Calculated properties

With ωB97M-V/SMD//B3LYP-D4, we obtain for the first intermediate in the aqueous cleavage of the Si-O bond of Si(OH)3-OSi(NH2)3 (a cluster model of silicon oxynitride) by water (helped by H3PO4) (3 further explicit waters, etchant at 1 mol/L, associative path; at this point: adduct) a Si-O Wiberg bond order (bond to the leaving group) of 0.49, an intrinsic atomic orbital charge on the central Si of 1.86 e and an intrinsic atomic orbital charge on the leaving O of -1.00 e. With RPBE, we obtain for Si-terminated CoSi2(111)/Ru(0001) coincidence interface with Mn on the Co site (one solute atom per 0.86 nm², matched at 7:13 surface cells, rotated by 5.2°, Ru strained by 2% and 2%) (remark: the same calculation in r2SCAN missed its lab check; an idealized interface, with no sites tried inside the Ru; the conductor would break within itself first) a Rice-Wang change in the work of separation per solute atom (negative if embrittling) (solute on the Ru fracture surface) of 1.46 eV. Calculations on a Rh dopant on a Si site in tantalum silicide TaSi2 [P6_222] (rich limits set by the pure elements or spontaneous vacancies, ignoring other compounds) with optB86b-vdW on r2SCAN geometries (remark: not checked against measurements) yield a solution energy (Ta-rich, Rh from bulk Rh) of -0.06 eV and a solution energy (Si-rich, Rh from bulk Rh) of 0.62 eV. Calculations on a Se dopant on an O site in c-In2O3 (charge +1, spin 1/2, about C1 symmetry, nucleus: O with 4 In at 2.22 to 2.49 Å and 1 Se at 2.36 Å, 2.36 Å from the atom with the most spin) with PBEsol on HSE06 geometries (remark: this charge is never the stable one) yield an isotropic ¹⁷O hyperfine coupling a of -85.2 MHz, an axial ¹⁷O hyperfine coupling b (A∥ = a + 2b) of -48.1 MHz, a quadrupole coupling eQVzz/h of ¹⁷O of -3.98 MHz and a net spin on the atom (in its Voronoi cell) of 0.310 electrons. With r2SCAN-D4//rev-vdW-DF2, we obtain for solid Fe(C5Me5)(C4H4N) (C4H4N has SMILES c1cc[n-]c1) (molecular crystal, space group P21/c, 4 formula units per primitive cell, an ordered model of a disordered crystal) (remark: the same calculation in rev-vdW-DF2 missed its lab check on differences between like compounds; melting and decomposition are ignored; this method overstates metal-organics' vapor pressures, on average over tenfold) a log10 of the vapor pressure in Pa (25 °C) of 1.2, a log10 of the vapor pressure in Pa (50 °C) of 2.3, a log10 of the vapor pressure in Pa (100 °C) of 4.2, a log10 of the vapor pressure in Pa (150 °C) of 5.5 and a sublimation temperature at a vapor pressure of 1 Torr of 318 K. With rev-vdW-DF2, we obtain for the band of the rock of NH2 bonded to Si (the lower in wavenumber of 2 such; one mode per cell) at the reacting site after the step N-H* + HfI4 → N-HfI3* + HI on NH2/NH-terminated β-Si3N4(0001) (6.0 NH2 nm⁻², 6.0 NH nm⁻²) (1.5 nm² cell) (remark: such values missed their lab check in r2SCAN+rVV10; the product may have lower forms) a harmonic wavenumber of 802 cm-1. Calculations on the removal of one surface atom as AlCl3(g) on initially bare AlN(10-10), after adsorbing 8.6 Cl per nm² (0.93 nm² cell) with rev-vdW-DF2//r2SCAN+rVV10 (remark: not checked against measurements; a rebuilt layer, which a real surface needn't reach; an upper bound) yield a removal energy (at the easiest site found, with any ligands taken from the surface) of 3.31 eV. Calculations on the gas-phase formation of Hf(SiCl3)F3 and HF from HfF4 and SiHCl3 by silylation with PBE0-D3(BJ)//ωB97X-D3(BJ) (remark: not checked against measurements; an atom bridges the metal and another atom in the product) yield a reaction enthalpy at 298 K of 205.0 kJ/mol. Calculations on a Zn atom (bonded to 4 O; 3.55 Å from the defect) at an O vacancy holding one H (charge +1; as H on metal; the missing O was bonded to 3 In; nearest metals In at 2.1 Å, In at 2.2 Å, In at 2.6 Å, Ga at 2.7 Å and Ga at 3.2 Å) in amorphous In-Ga-Zn-O (In:Ga:Zn = 2:1:3) with LAK on r2SCAN geometries (remark: such values missed their lab check; a learned potential made the glass) yield a quadrupole coupling C_Q of ⁶⁷Zn of 27.4 MHz. Calculations on the gas-phase protonolysis TS for ReF6 + N2H4 → Re(NH2NH)F5 + HF (doublet path) with ωB97X-D3(BJ) yield a magnitude of the imaginary frequency of 940 cm-1, a total Hirshfeld charge on the first reactant's atoms of -0.55 e and a net spin population on the first reactant's atoms of 1.00. Calculations on the reaction of HF2⁻ with Si(C6H5)(OH)2-OSiH3 in water that breaks the Si-O bond (cluster model of a low-k film or silane monolayer) (3 further explicit waters, etchant at 1 mol/L, associative path) with ωB97M-V/SMD//B3LYP-D4 (remark: this method missed its lab check) yield a gas-phase electronic part of the Gibbs energy barrier at 25 °C of -78.9 kJ/mol, a continuum solvation part of the Gibbs energy barrier at 25 °C of 59.5 kJ/mol, a zero-point part of the Gibbs energy barrier at 25 °C of 7.7 kJ/mol, a thermal enthalpy part of the Gibbs energy barrier at 25 °C of -0.2 kJ/mol and an entropic (-TΔS) part of the Gibbs energy barrier at 25 °C of 56.2 kJ/mol. Calculations on a Ti atom (bonded to 4 Cl, and to O of the surface) of intact adsorbed TiCl4 on fluorinated monoclinic HfO2(001) surface with 7.6 bridging F atoms per nm² (coverage 0.95 per nm²) with r2SCAN on r2SCAN+rVV10 geometries (remark: one of several forms of this termination; the surface is metastable, as it has a lower form) yield a Bader charge of Ti (ground state) of 2.09 e. With DFT-r2SCAN, we obtain for a Zn atom (bonded to 3 O; to 4 O without the defect; 1.52 Å from the defect) at an O vacancy (charge 0; the missing O was bonded to 4 Zn; nearest metals Zn at 1.5 Å, Zn at 1.6 Å, Zn at 1.7 Å, Zn at 2.9 Å and Zn at 3.2 Å) in amorphous In-Ga-Zn-O (In:Ga:Zn = 5:1:6) (remark: such values missed their lab check; a learned potential made the glass; the sign means little, as η is near 1) a quadrupole coupling C_Q of ⁶⁷Zn of -9.4 MHz and a field-gradient asymmetry η of 0.99. With DFT-r2SCAN, we obtain for diffusion of Ag along the Σ11 (113)[1-10] symmetric tilt GB in fcc Cu (remark: this method missed its lab check) an energy of the substitutional Ag above the most stable state of Ag there of 0.00 eV and an energy of the pair of substitutional Ag and a vacancy on Cu sites above the most stable state of Ag there of 0.68 eV. With optB88-vdW on rev-vdW-DF2 geometries, we obtain for an ordered monolayer of the alkyne C8H6 (R-C≡CH → RCC* + ½ H2, R = phenyl) on Co(0001) (clean surface) (3.81 molecules per nm², 2 per cell) (remark: not checked against measurements; noisy by about 0.05 eV) a work function of the uncoated surface of 5.24 eV. With RPBE ΔSCF on r2SCAN+rVV10 geometries, we obtain for a C atom (bonded to H and 2 C, and to 2 W of the surface; one of 2 alike) of intact adsorbed aniline on adsorbate-free W (110) facet (coverage 0.88 per nm²) (remark: not checked against measurements) a core-level C 1s binding-energy shift (relative to C bonded to H and 2 C in gaseous aniline, C-C 1.39 Å, the higher in binding energy of 2 such, after adding the adsorbate-free surface's work function) of -0.69 eV. With PBE0-D3(BJ)//ωB97X-D3(BJ), we obtain for the product complex of the gas-phase abstraction Pt(MeCp)(CH3)3 + O → Pt(cyclo[C(CH2)CHCHCHCH])(CH3)3 + OH (triplet) (remark: not checked against measurements) an enthalpy at 298 K relative to the separated reactants of -67.3 kJ/mol. Calculations on SiC [P6_3mc] (wurtzite structure, in shear on (10-10) along [-12-10], other stresses relaxed) with DFT-r2SCAN yield a strain energy (at 21% shear strain) of 276.4 meV/atom, a strain energy (at 24.5% shear strain) of 362.0 meV/atom, a strain energy (at 28% shear strain) of 452.2 meV/atom, a strain energy (at 31.5% shear strain) of 542.6 meV/atom and a strain energy (at 35% shear strain) of 630.0 meV/atom. With B2GP-PLYP-D3(BJ)//ωB97X-D3(BJ), we obtain for the gas-phase dissociative electron attachment e⁻ + ScEt2(NH2) → ScEt(NH2) + C2H5⁻ (remark: not checked against measurements) a thermochemical threshold energy at 0 K of 3.18 eV. Calculations on H interstitial in an amorphous In-Ge mixed oxide (In:Ge = 5:1 by moles of metal) (charge -1, as a hydroxyl whose O is bonded to In at 2.22 Å, In at 2.31 Å, In at 2.41 Å, with the next O 2.11 Å from H) with DFT-r2SCAN (remark: a learned potential made the glass; this method's wavenumbers just missed their lab check) yield a harmonic O-H stretch wavenumber of 3665 cm-1, a O-H bond length of 0.970 Å and a Bader charge of H of 0.58 e. With PBEsol on HSE06 geometries, we obtain for Tc on Zr's site in monoclinic ZrO2 [P21/c] (charge 0, spin 3/2, about C1 symmetry, nucleus: O with 1 Tc at 2.02 Å and 2 Zr at 2.12 to 2.18 Å, 2.02 Å from the atom with the most spin) an isotropic ¹⁷O hyperfine coupling a of 0.90 MHz, an axial ¹⁷O hyperfine coupling b (A∥ = a + 2b) of 2.80 MHz, a quadrupole coupling eQVzz/h of ¹⁷O of -3.38 MHz and a net spin on the atom (in its Voronoi cell) of 0.110 electrons. Calculations on the etch reaction FeF3(s) + 3 CH4(g) → Fe(CH3)3(g) + 3 HF(g) of bulk FeF3 [R-3c] with HSE06-D3(BJ)//r2SCAN+rVV10 (remark: only r2SCAN+rVV10 has a lab check's verdict) yield an overall reaction energy per atom removed of 7.01 eV. Calculations on a Br dopant on an O site in monoclinic Ga2O3 (on the O site with 3 Ga neighbours at a mean 1.91 Å, net spin 1 μB at charge +2 and 0 μB at charge +1) with HISS (remark: one charge is never the lowest (negative U); such values missed their lab check) yield a vertical emission energy if radiative (electron capture at charge +2) of 3.13 eV. Calculations on the step CCCHCC* → CCHCC* + C* on θ-CuAl2(101) terminated by both Al and Cu with harmonic transition-state theory on r2SCAN+rVV10//rev-vdW-DF2 (remark: the same calculation in rev-vdW-DF2 missed its lab check on barriers; the surface itself rearranges; the saddle has no imaginary mode on a rigid slab; the barrier may be too low, as DFT didn't follow the whole path) yield a log10 of the backward rate constant in s⁻¹ (300 °C, per site at unit coverages) of 5.5. With r2SCAN+rVV10, we obtain for tetragonal Hf0.5Zr0.5O2:Ge,Ti (P42/nmc, 3.12% Ge and 3.12% Ti relative to all cations) (stress-free, one quasi-random Hf15Zr15GeTiO64 cell) a mean bond length of Ge of 1.790 Å. With HSE06 ΔSCF on r2SCAN geometries, we obtain for a pair made of a Ga dopant on a Mg site and a H interstitial in B1 MgO (charge -2, atom: Ga with 1 H at 1.69 Å, 6 O at 2.32 to 2.46 Å and 7 Mg at 2.83 to 2.98 Å, part of the defect) (remark: such values missed their lab check, which had only other elements) a core-level Ga 2p binding-energy shift (relative to Ga on Mg's site at charge +1) of -3.67 eV. With HSE06 ΔSCF on r2SCAN+rVV10 geometries, we obtain for a C atom (bonded to H and 2 C; one of 4 alike) of intact adsorbed benzotriazole on clean α-Al2O3(0001) (coverage 0.73 per nm²) (remark: not checked against measurements; less sure, as electrons probably drifted into a level that the hole pulls down) a core-level C 1s binding-energy shift (relative to C bonded to H and 2 C in gaseous benzotriazole, a mean over 4 such atoms) of -0.36 eV. With harmonic transition-state theory on rev-vdW-DF2, we obtain for the surface reaction CCHCHCCHC* → CHCHCCHC* + C* on tetragonal MoSi2(110) with a mixed molybdenum/silicon termination (remark: this method missed its lab check on barriers; the barrier may be too low, as DFT didn't follow the whole path) a log10 of the forward rate constant in s⁻¹ (200 °C) of -2.8, a log10 of the forward rate constant in s⁻¹ (300 °C) of 0.0, a log10 of the forward rate constant in s⁻¹ (400 °C) of 1.9 and a log10 of the backward rate constant in s⁻¹ (300 °C, per site at unit coverages) of 3.4. Calculations on an As dangling bond (backed by two Ga and one As) near the interface of Al2O3 on As-terminated GaAs(001) (1.6 Å into the GaAs from interface 2, the lower As-terminated (001) face of GaAs against Al2O3, total charge 0, reaction: As• + NH3 → As-NH2 + H) with r2SCAN+rVV10 (remark: one path at one site in one model; the released atom ends up bonded, not free; an end point may not be fully relaxed; the bonds that change differ from those named; the path dips below its start; the reactants have a lower arrangement; not checked against measurements) yield a reaction energy (final less initial state) of -0.58 eV. Calculations on a pair made of a C dopant on a B site and a H interstitial in c-BN (charge -1, spin 1/2, about Cs symmetry, nucleus: C with 1 H at 1.03 Å and 2 N at 1.44 Å, part of the defect and with the most spin) with r2SCAN on HSE06 geometries (remark: this charge is never the stable one; in a test radical the isotropic part was over 25% off the all-electron value) yield an isotropic ¹³C hyperfine coupling a of 591 MHz and an axial ¹³C hyperfine coupling b (A∥ = a + 2b) of 44.3 MHz. With LAK on r2SCAN geometries, we obtain for an O atom (bonded to 1 Ga and 3 Zn; 3.49 Å from the defect) at an O vacancy with one H 2.6 Å away (charge -1; as H on metal; the missing O was bonded to 4 Zn; the metals nearest to the vacant site are Zn at 1.5 Å, Zn at 1.6 Å, Zn at 1.8 Å, Zn at 2.1 Å and Zn at 3.5 Å) in Ga-Zn-O in the amorphous phase (Ga:Zn at. ratio 1:2) (remark: such values missed their lab check; a learned potential made the glass; metals trap two of the electrons, and in HSE06 such forms are almost never as stable as charge +1) a quadrupole coupling C_Q of ¹⁷O of -3.46 MHz. Calculations on an O atom (bonded to H, and to Si of the surface; donating an H bond to O) of intact adsorbed OH on amorphous SiO2 bearing 4.1 OH groups per square nanometer (coverage 0.69 per nm²) with r2SCAN ΔSCF on r2SCAN+rVV10 geometries (remark: its lab check passed, but had no case like this; one small patch, and a learned potential made the glass; the surface is metastable, as it has a lower form; a bond of the surface opens) yield a core-level O 1s binding energy (from the vacuum level of the adsorbate-free surface, calibrated to one measured line) of 537.80 eV, a core-level O 1s binding-energy shift (relative to the substrate's own line) of -0.41 eV, an initial-state part of the O 1s shift (relative to the substrate's own line) of -1.04 eV and a final-state (screening) part of the O 1s shift (relative to the substrate's own line) of 0.63 eV.